Simulation summary

tetragonal CaO2 (001)/rhombohedral MgCO3 (10-14) interface by r2SCAN+rVV10 with HSE06 band edges (remark: this method missed its lab check) => conduction band step from the substrate to the film -0.44 eV
FrRbSb3 (#69) by r2SCAN shifted to the HSE06 gap+SOC => calculated absorption edge offset above Eg 0.09 eV, direct optical absorption coefficient α at λ = 589 nm 9.2 per μm
LaIrIn (#12) by DFT-r2SCAN => Ir quadrupolar coupling constant CQ (absolute value) 936 MHz, highest Ir NQR frequency 489 MHz
Cs6InS4 (#186) by r2SCAN+rVV10 => NN In–S separation 2.50 Å, NN Cs–S separation 3.50 Å
Sc5ZrIn2 (#55) by DFT-r2SCAN => Curie point 278 K, magnetic transition temperature from mean-field theory (MFT) 429 K, paramagnetic Curie temperature θp 405 K, Dsw 368 meV Å², micromagnetic exchange constant 3.5 pJ/m
Mg4Nb2O9 (#165), W on the Nb site by r2SCAN with HSE06 band edges => zero-phonon line energy E_ZPL for capture of a hole by the defect with charge 0 4.30 eV, reorganisation energy λ for hole capture by a centre of charge 0 1.03 eV, mean phonon energy of the q → q + 1 hole-capture transition with q = 0 79 meV, lower bound on the HR factor for hole capture at charge 0 13.2, classical barrier ΔEb for non-radiative hole capture in the 0 charge state 2.59 eV, peak emission energy Eem for hole capture at charge 0 (if radiative) 3.27 eV
Zr2SeS3 (#31) by HSE06+SOC => Seebeck coefficient at zero doping and T = 900 K 6 μV/K
K2ZnGe2O6 (#20) by DFT-r2SCAN => Kurtz–Perry effective second-harmonic generation coefficient dKP 0.05 pm/V, maximum second-order NLO coefficient d for co-polarized fundamental and SH waves 0.06 pm/V, Miller coefficient 0.008 pm/V
Ba3(AsO4)2 (#166), native As interstitial, defect formation energy minimized over growth conditions by r2SCAN with HSE06 band edges => formation energy E_f of the defect with charge +2 for a Fermi level at the top of the valence band -1.29 eV, formation energy E_f of the defect with charge +1 for a Fermi level at the top of the valence band 0.90 eV
MgAg3Au (#63) by DFT-r2SCAN => Vzz(Au) -11.5 ×10²¹ V/m², asymmetry parameter of the electric field gradient at Au 0.04
Ag3F4 (#122) by r2SCAN shifted to the HSE06 gap => direct optical absorption coefficient α at λ = 589 nm 52 per μm
CuCrF6 (#148), at T = 300 K by r2SCAN+U => median heat-carrier MFP 30 nm, median vg (heat carriers) 3.6 km/s, median relaxation time τ of the heat carriers 7.5 ps
Sr2RhIr3Sb4 (#115) by DFT-r2SCAN => Vzz(Rh) -1.79 ×10²¹ V/m²
SrNbIr2Al (I-4m2) by DFT-r2SCAN => Vzz(Ir) 17.4 ×10²¹ V/m², asymmetry parameter of the electric field gradient at Ir 0.94, Ir quadrupolar coupling constant CQ (absolute value) 344 MHz, highest Ir NQR frequency 196 MHz
PbCo(PO4)2 (#12) by r2SCAN+U shifted to the HSE06 gap => refractive index extrapolated to infinite wavelength 1.95, electronic dielectric constant 3.82, refractive index at 589 nm 2.12, Δn (long-wavelength limit) 0.145, Δn at 589 nm 0.277, photon energy at which the direct absorption coefficient reaches 1 μm⁻¹ 2.33 eV
InO (I4/mmm), Cl on O's site, in the growth that favours it most by r2SCAN with HSE06 band edges => formation energy E_f of the defect with charge +1 for a Fermi level at the top of the valence band 0.23 eV
Hf2CoGa (#11) by r2SCAN+SOC => mL(Co) with the spin axis along [1 0 0.31] 0.063 Bohr magnetons
Fe3CuAl4 (#123) by r2SCAN+SOC => MCA constant 0.11 MJ/m³, MCA energy 0.023 meV per magnetic atom
PdV4S8 (#119) by DFT-r2SCAN => m(V) 1.36 Bohr magnetons
Tl2OsBr2Cl4 (#12) by r2SCAN+rVV10 => Vzz(Os) 28.7 ×10²¹ V/m², asymmetry parameter of the electric field gradient at Os 0.25, Os quadrupolar coupling constant CQ (absolute value) 597 MHz, highest Os NQR frequency 302 MHz
rhombohedral perovskite LaAlO3, Ca on the La site by PBE0 => (+/0) thermodynamic transition level above the valence band edge 0.49 eV, (0/-) thermodynamic transition level above the valence band edge 0.63 eV
Ag3SbSe4 (#121), positive charge carriers (holes) by HSE06+SOC => thermopower at 600 K for a doping level of 1e+18 cm⁻³ 448 μV/K, thermopower at 600 K for a doping level of 1e+19 cm⁻³ 421 μV/K, thermopower at 600 K for a doping level of 1e+20 cm⁻³ 238 μV/K, thermopower at 600 K for a doping level of 1e+21 cm⁻³ 107 μV/K
Na3MnNp2N6 (#12) by DFT-r2SCAN => energy above the ground-state hull 27 meV/atom
Ba3Ta6Si4O26 (#189), at T = 600 K by DFT-r2SCAN => phonon frequency at which cumulative κ_lat reaches 50% of the total 63 1/cm, phonon frequency at which cumulative κ_lat reaches 90% of the total 542 1/cm